aqueous C2H4O7P2⁴⁻, singlet, protonated at alcohol O; ligand, in any protonation state: 1-hydroxyethane-1,1-diphosphonate | ωB97M-V/SMD//B3LYP-D4 with no outer waters | intrinsic atomic orbital (IAO) charge of the most negative donor atom: -1.23 e | q_IAO(most positive H): 0.375 e
H4SiO4 in water, singlet, protonated at O ×4; ligand, in any protonation state: silicate | ωB97M-V/SMD//B3LYP-D4 with no outer waters | intrinsic atomic orbital (IAO) charge of the most negative donor atom: -0.92 e | q_IAO(most positive H): 0.428 e
aqueous C2H3N3, singlet, protonated at ring N; ligand, in any protonation state: 1,2,3-triazole | ωB97M-V/SMD//B3LYP-D4 with no outer waters | intrinsic atomic orbital (IAO) charge of the most negative donor atom: -0.29 e | q_IAO(most positive H): 0.379 e
aqueous I⁻, singlet | ωB97M-V/SMD//B3LYP-D4 with no outer waters | intrinsic atomic orbital (IAO) charge of the most negative donor atom: -1 e
C3H2O4²⁻(aq), singlet; ligand, in any protonation state: malonate | ωB97M-V/SMD//B3LYP-D4 with no outer waters | intrinsic atomic orbital (IAO) charge of the most negative donor atom: -0.79 e